PBEsol gives monoclinic O6Sc2SiZn in P21/c, No. 14 a lattice parameter a of 4.940 Å, a b-axis lattice constant of 5.284 Å and a c-axis length of 8.765 Å.